First-principles data

compound  symmetry  system  functional  remark  γ_surf [J m-2]
Ti7C2N5(100) slab  C2/m  9.4 Å film  PET-OMat-S (machine-learned potential)  -  1.88
Fe2SbAsS2  P-1  (010) surface, 16.1 Å film  DFT (PBEsol)  doubtful  1.25